Relaxed structures from a DFT study of interstitial H near the interface of monoclinic ZrO2(001) on amorphous SiO2

They can include metastable forms and reference structures, such as a clean host or a free molecule. Learned potentials proposed many of the starting structures, and made any amorphous part.

A periodic cell (HO356Si78Zr100, net moment 1 μB), relaxed in HSE06:
535
Lattice="11.6852 11.6515 0 -11.4247 11.6515 0 0 0 26.6745" pbc="T T T"
O 0.547 4.127 0.095
O 2.897 8.716 0.128
O -3.532 8.909 0.126
O 8.022 8.906 0.124
O -8.063 11.427 0.11
O 3.495 11.429 0.107
O -0.814 13.5 0.149
O 0.679 15.778 0.093
O 3.027 20.367 0.129
O -0.947 1.849 0.15
O 1.186 6.816 0.237
O 1.317 18.467 0.237
O -5.185 15.841 0.358
O 6.369 15.842 0.358
O 0.6 9.391 0.532
O -8.619 13.958 0.546
O 2.939 13.959 0.544
O 0.73 21.042 0.532
O -1.821 5.358 0.56
O -1.69 17.009 0.559
Zr -5.792 11.496 0.683
Zr 5.763 11.495 0.679
O -3.906 11.934 0.655
O 7.65 11.933 0.653
O -6.087 7.095 0.823
O 5.466 7.094 0.825
Zr 3.545 6.833 1.021
Zr -1.464 9.085 1.006
Zr 3.678 18.485 1.019
Zr -1.335 20.735 1.005
Zr 0.809 2.258 1.276
Zr -3.716 4.522 1.287
Zr 0.942 13.909 1.275
Zr -3.585 16.173 1.286
Zr -2.224 12.45 1.439
Zr 9.33 12.45 1.44
Zr -6.638 14.874 1.431
Zr 4.917 14.874 1.429
Zr 0.142 5.644 1.621
Zr -9.116 10.192 1.586
Zr 2.44 10.192 1.584
Zr 0.273 17.295 1.62
Zr -4.683 8.057 1.696
Zr 6.871 8.057 1.696
O 3.678 4.932 1.807
O -10.207 11.981 1.821
O 1.35 11.981 1.82
O 3.81 16.585 1.807
O -5.633 9.821 1.914
O 5.921 9.821 1.913
O -3.032 14.365 1.855
O 8.522 14.365 1.855
O -0.815 7.424 2.051
O -0.685 19.075 2.05
O -1.353 10.794 2.435
O 10.201 10.794 2.435
O -5.915 13.129 2.397
O 5.64 13.129 2.395
O -3.755 6.225 2.495
O -3.625 17.876 2.494
O 0.917 3.825 2.585
O -8.242 8.456 2.612
O 3.313 8.456 2.611
O 1.048 15.476 2.584
O 8.701 8.736 2.749
O -0.629 1.763 2.788
O 1.744 6.329 2.835
O -2.853 8.737 2.75
O -7.654 11.055 2.822
O 3.901 11.055 2.821
O -0.497 13.415 2.786
O 1.873 17.98 2.836
O -5.055 15.698 2.875
O 6.499 15.698 2.876
O -1.137 5.172 3.265
O 1.26 9.829 3.299
O -3.225 12.221 3.319
O 8.329 12.221 3.319
O -7.862 14.53 3.267
O 3.692 14.53 3.266
O -1.007 16.823 3.264
O 1.39 21.48 3.3
O -5.616 7.656 3.529
O 5.94 7.657 3.529
Zr 2.659 4.66 3.745
Zr -11.198 11.664 3.703
Zr 0.358 11.664 3.702
Zr -4.211 13.971 3.741
Zr 7.344 13.972 3.741
Zr 2.789 16.311 3.744
Zr -1.973 7.04 3.753
Zr -6.666 9.438 3.787
Zr 4.889 9.439 3.786
Zr -1.842 18.691 3.752
Zr -2.809 10.4 4.125
Zr 8.745 10.399 4.125
Zr -7.416 12.724 4.057
Zr 4.139 12.724 4.056
Zr -0.604 3.396 4.196
Zr -5.179 5.75 4.206
Zr 1.794 8.016 4.163
Zr -0.473 15.047 4.195
Zr -5.049 17.402 4.206
Zr 1.925 19.667 4.164
O 4.373 5.43 4.522
O -4.829 10.114 4.502
O 6.726 10.114 4.501
O -9.464 12.445 4.455
O 2.091 12.444 4.455
O 4.504 17.08 4.523
O -2.615 3.063 4.555
O -0.222 7.614 4.61
O -2.484 14.714 4.554
O -0.093 19.265 4.61
O 1.309 3.678 5.145
O -0.931 10.66 5.077
O 10.623 10.659 5.078
O -5.526 12.993 5.069
O 6.029 12.994 5.068
O 1.44 15.329 5.144
O -3.279 5.992 5.154
O -7.887 8.332 5.197
O 3.667 8.332 5.196
O -3.149 17.643 5.153
O -0.294 1.482 5.387
O -2.502 8.451 5.417
O -7.115 10.809 5.391
O 4.44 10.809 5.39
O -0.164 13.134 5.386
O -4.746 15.459 5.437
O 6.809 15.459 5.437
O -2.372 20.103 5.416
O 2.105 6.124 5.451
O 2.236 17.776 5.451
O 1.377 9.06 5.949
O -7.803 13.729 5.94
O 3.752 13.73 5.939
O -0.974 4.435 5.997
O -3.203 11.412 5.958
O 8.352 11.412 5.957
O -0.843 16.087 5.996
O 1.507 20.711 5.95
O -5.548 6.661 6.09
O 6.007 6.66 6.09
Zr 1.613 1.75 6.337
Zr -5.208 11.05 6.341
Zr 6.347 11.05 6.341
Zr 1.743 13.401 6.336
Zr -3.001 4.09 6.399
Zr 3.968 6.409 6.425
Zr -0.603 8.685 6.394
Zr -2.871 15.741 6.398
Zr 4.098 18.06 6.426
Zr -0.473 20.336 6.393
Zr -1.442 12.076 6.744
Zr 10.112 12.076 6.744
Zr 0.782 5.108 6.825
Zr -3.79 7.409 6.828
Zr -8.418 9.738 6.783
Zr 3.138 9.738 6.782
Zr -6.067 14.427 6.751
Zr 5.488 14.428 6.751
Zr 0.912 16.759 6.825
Zr -3.659 19.061 6.827
O 6.792 9.202 7.149
O -9.382 11.542 7.086
O 2.173 11.543 7.086
O 4.416 4.577 7.19
O -4.762 9.202 7.15
O -2.365 13.915 7.186
O 9.191 13.915 7.187
O 4.547 16.229 7.191
O -0.132 6.914 7.285
O -0.002 18.566 7.285
O -0.598 10.374 7.676
O -5.18 12.721 7.694
O 6.375 12.721 7.693
O -0.468 22.025 7.677
O 1.654 3.395 7.756
O -2.923 5.714 7.812
O -7.527 8.034 7.806
O 4.027 8.034 7.806
O 1.785 15.046 7.756
O -2.793 17.366 7.811
O 0.12 1.293 8.002
O -6.711 10.6 7.978
O 4.844 10.6 7.977
O 0.25 12.944 8.001
O -4.33 15.303 8.042
O 7.226 15.303 8.043
O 2.484 5.96 8.082
O -2.107 8.254 8.087
O 2.614 17.611 8.083
O -1.977 19.905 8.086
O 2.018 9.379 8.541
O 2.148 21.031 8.542
O -2.542 11.738 8.555
O 9.013 11.738 8.555
O -7.12 14.107 8.578
O 4.435 14.107 8.578
O -0.32 4.747 8.665
O -4.842 7.093 8.728
O 6.714 7.094 8.727
O -0.19 16.398 8.664
Zr -10.449 11.209 8.93
Zr 1.106 11.209 8.929
Zr 3.351 4.246 9.024
Zr -5.833 8.883 8.992
Zr 5.723 8.883 8.991
Zr -3.443 13.546 8.953
Zr 8.112 13.546 8.954
Zr 3.482 15.898 9.024
Zr -1.236 6.57 9.127
Zr -1.105 18.222 9.127
Zr -6.687 12.262 9.321
Zr 4.868 12.262 9.321
Zr 0.158 2.926 9.42
Zr -2.103 9.927 9.389
Zr 9.452 9.927 9.389
Zr 0.289 14.578 9.419
Zr -4.396 5.256 9.477
Zr 2.512 7.625 9.489
Zr -4.266 16.908 9.476
Zr 2.642 19.276 9.49
O -8.693 11.903 9.711
O 2.862 11.903 9.71
O -4.093 9.603 9.782
O 7.462 9.604 9.78
O -1.837 2.444 9.936
O -1.706 14.096 9.934
O -6.278 16.583 9.915
O 5.277 16.583 9.917
O 0.539 7.164 9.967
O 0.669 18.815 9.968
O -0.226 10.227 10.235
O -0.095 21.879 10.235
O -4.796 12.51 10.293
O 6.759 12.51 10.293
O 2.023 3.21 10.352
O -2.539 5.421 10.447
O -7.114 7.809 10.431
O 4.441 7.809 10.43
O 2.154 14.862 10.351
O -2.409 17.073 10.445
O 0.479 0.993 10.609
O -6.357 10.305 10.565
O 5.197 10.305 10.564
O 0.609 12.644 10.608
O -4.019 14.968 10.579
O 7.535 14.968 10.58
O 2.866 5.636 10.678
O 2.997 17.288 10.679
O -1.771 7.961 10.796
O -1.64 19.613 10.795
O 2.122 8.919 11.145
O -7.074 13.287 11.107
O 4.481 13.287 11.107
O 2.252 20.571 11.145
O -2.519 11.045 11.183
O 9.036 11.045 11.183
O -0.222 3.91 11.301
O -0.091 15.562 11.299
Zr -2.27 3.658 11.645
O -4.804 6.188 11.586
Zr -9.086 12.865 11.583
Zr 2.469 12.864 11.582
Zr -2.139 15.309 11.643
O -4.674 17.839 11.584
Zr 4.749 5.969 11.677
Zr -4.432 10.541 11.662
Zr 7.123 10.541 11.661
Zr 4.88 17.621 11.679
Zr 0.113 8.317 11.764
Zr -5.251 13.873 11.83
Zr 6.303 13.874 11.83
Zr 0.243 19.969 11.764
Zr -7.684 9.544 11.935
Zr 3.872 9.543 11.934
Zr -0.723 11.629 11.885
Zr 10.832 11.63 11.886
Zr 1.566 4.629 12.076
Zr 1.697 16.281 12.075
O -3.956 8.837 12.435
O 7.599 8.837 12.432
O -8.509 11.231 12.377
O 3.047 11.231 12.376
Zr -3.079 7.1 12.463
O -6.388 15.527 12.544
O 5.166 15.526 12.546
Zr -2.949 18.751 12.46
O 1.473 6.933 12.609
O 1.603 18.587 12.611
O -0.474 9.914 12.736
O -0.343 21.566 12.737
O 2.569 2.914 12.904
O -4.179 12.341 12.929
O 7.374 12.342 12.93
O -1.734 13.299 12.882
O 9.82 13.299 12.884
O 2.698 14.566 12.904
O -7.542 7.785 13.046
O 4.012 7.784 13.045
O -6.06 10.611 13.135
O 5.496 10.611 13.133
O -3.753 14.742 13.088
O 7.802 14.743 13.089
O -1.995 16.628 13.147
O -2.124 4.976 13.15
O -0.987 7.115 13.25
O -10.743 12.272 13.223
O 0.813 12.271 13.221
O -0.858 18.766 13.25
O 3.307 5.453 13.314
O 3.437 17.106 13.315
Si 2.729 6.943 13.623
O -6.63 13.258 13.648
O 4.923 13.256 13.649
Si -7.395 14.768 13.59
Si 4.159 14.766 13.591
Si 2.86 18.596 13.625
O 0.474 4.829 13.684
Si -3.136 13.37 13.7
Si 8.417 13.37 13.701
O 0.604 16.481 13.681
Si -0.883 5.622 13.99
Si -0.754 17.272 13.988
O 1.588 9.877 14.309
Si -6.376 11.712 14.277
Si 5.179 11.71 14.276
O 1.719 21.531 14.312
O -3.396 7.008 14.449
O -3.269 18.659 14.445
Si -10.738 11.34 14.531
Si 0.818 11.339 14.529
O 2.301 7.46 15.1
O -0.685 11.066 15.121
O 10.869 11.065 15.123
O -7.629 11.168 15.096
O 3.926 11.158 15.092
O -7.475 15.216 15.095
O 4.076 15.217 15.095
O 2.434 19.114 15.102
O -3.223 13.344 15.324
O 8.326 13.346 15.326
O -5.287 11.908 15.441
O 6.266 11.906 15.441
O -1.045 5.403 15.59
Si 1.633 8.857 15.583
O -0.918 17.047 15.586
Si 1.766 20.512 15.586
O 9.079 9.149 15.676
O -2.479 9.152 15.679
O -9.929 12.004 15.788
O 1.63 12.001 15.786
Si -3.224 7.71 15.877
Si -3.093 19.359 15.873
O 0.1 8.725 16.061
Si -1.093 9.837 16.108
O 0.234 20.379 16.067
Si -0.962 21.488 16.109
Si -8.634 11.193 16.341
Si 2.923 11.186 16.338
Si -4.528 13.04 16.29
Si 7.022 13.04 16.291
O -4.674 7.906 16.54
O 6.884 7.908 16.54
O -5.421 14.391 16.517
O 6.125 14.387 16.521
Si -6.813 15.243 16.553
Si 4.732 15.238 16.557
O 2.517 9.646 16.699
O -9.035 9.652 16.701
O 4.761 5.159 16.896
O 4.881 16.804 16.904
O -2.281 18.551 17.047
Si -1.183 5.862 17.131
O -2.411 6.905 17.054
Si -1.055 17.507 17.128
O -7.915 14.594 17.529
O 3.626 14.585 17.525
O 0.188 6.574 17.611
O -1.206 10.417 17.594
O 10.344 10.415 17.595
O -8.007 11.946 17.61
O 3.555 11.937 17.606
O 0.32 18.213 17.605
O -6.907 7.731 17.721
O 4.651 7.733 17.723
O -4.204 12.405 17.739
O 7.348 12.405 17.74
Si -5.408 8.36 17.886
Si 6.152 8.357 17.89
Si 4.228 6.191 18.03
O 6.376 9.947 17.997
O -5.189 9.952 17.984
Si 4.355 17.842 18.037
O -1.418 4.699 18.278
O 2.647 6.087 18.259
O -1.294 16.343 18.274
O 2.776 17.738 18.276
Si -8.341 13.32 18.406
Si 3.209 13.308 18.403
O 1.64 13.304 18.748
O 1.514 1.683 18.751
Si -4.474 11.168 18.779
Si 7.084 11.171 18.785
Si 1.198 6.441 18.857
Si 1.32 18.089 18.86
Si -1.416 10.709 19.153
Si 10.143 10.731 19.151
O -4.862 7.745 19.296
O 6.696 7.729 19.296
O 5.001 5.71 19.362
O -3.02 10.804 19.42
O 8.54 10.819 19.426
O 5.137 17.369 19.366
O -0.633 12.069 19.524
O 10.923 12.097 19.498
O 1.268 7.816 19.682
O -7.42 13.374 19.713
O 4.132 13.37 19.709
O 1.381 19.47 19.678
Si -0.746 4.419 19.76
O 0.628 5.277 19.824
Si -0.622 16.059 19.755
O 0.748 16.925 19.826
Si 0.396 1.488 19.908
O -5.542 11.507 19.943
O 6.014 11.51 19.947
Si 0.523 13.123 19.909
H -1.934 19.031 19.899
O -0.733 9.526 20.031
O -0.244 14.525 20.045
O -0.586 21.22 20.044
O -0.372 2.888 20.065
Si -5.375 6.48 20.159
Si 6.177 6.465 20.157
O -4.138 5.489 20.4
O -4.018 17.118 20.402
O -9.706 10.203 20.519
O 1.828 10.209 20.517
Si 0.712 9.022 20.573
Si 0.85 20.682 20.575
Si -6.581 12.454 20.731
Si 4.971 12.455 20.731
O -1.723 4.851 20.979
O -1.599 16.468 20.982
O -10.237 12.636 21.253
O 1.318 12.641 21.259
Si -3.184 5.023 21.615
O -6.039 6.875 21.592
O 5.514 6.865 21.59
Si -9.329 11.328 21.637
Si 2.22 11.327 21.638
O 3.823 11.649 21.586
O -7.728 11.654 21.59
O -5.604 13.416 21.57
O 5.944 13.422 21.569
Si -3.058 16.66 21.617
O 0.559 8.581 22.129
O -6.163 15.903 22.105
O 5.396 15.912 22.099
O 0.694 20.235 22.129
O -3.654 15.25 22.217
O 7.904 15.259 22.204
Si -5.162 14.678 22.449
Si 6.395 14.686 22.443
Si 5.089 5.755 22.689
Si 5.22 17.413 22.688
O -3.068 17.844 22.75
O -3.197 6.2 22.755
O -9.797 10.699 23.081
O 1.758 10.694 23.081
O 3.599 5.88 23.239
O 3.73 17.535 23.237
Si 0.781 9.43 23.488
Si 0.913 21.085 23.488
O -5.481 5.913 23.961
O -0.643 9.928 24.045
O -5.352 14.138 23.972
O 6.208 14.146 23.967
O -5.35 17.56 23.961
O -0.511 21.581 24.044
Si -4.068 6.657 24.061
Si -3.937 18.305 24.057
O -4.316 8.23 24.317
O 7.24 8.227 24.313
O -1.19 12.363 24.441
O 10.361 12.364 24.442
O -0.206 3.006 24.522
O 1.737 4.703 24.461
O -0.075 14.658 24.521
O 1.869 16.354 24.46
O -3.153 10.482 24.568
O 8.403 10.479 24.566
Si 3.246 5.2 24.674
O 1.363 8.499 24.675
O -7.872 13.111 24.682
O 3.688 13.113 24.679
Si 3.378 16.853 24.672
O 1.495 20.153 24.676
O -0.733 5.533 24.854
Si -1.633 10.864 24.89
Si 9.922 10.863 24.89
O -0.6 17.186 24.853
Si -6.592 14.103 24.987
Si 4.968 14.106 24.983
O -7.243 15.571 25.035
O 4.314 15.573 25.032
Si 0.352 4.387 25.16
Si 0.485 16.038 25.159
Si -0.35 1.627 25.306
Si -0.217 13.279 25.305
O -3.303 6.079 25.37
Si -4.165 9.481 25.357
Si 7.39 9.477 25.354
O -3.17 17.728 25.366
O 3.464 6.231 25.843
O -5.495 10.28 25.779
O 6.061 10.277 25.776
O -10.274 12.732 25.756
O 1.284 12.734 25.754
O 3.595 17.883 25.842
Si -1.767 6.257 25.86
Si -1.635 17.908 25.858
O -1.323 7.769 26.099
Si -8.64 12.758 26.07
Si 2.918 12.76 26.066
O -1.192 19.42 26.098
Si 1.399 8.298 26.276
Si 1.53 19.95 26.276
O -6.16 13.508 26.448
O 5.398 13.51 26.444
O -1.496 10.848 26.509
O 10.058 10.847 26.509
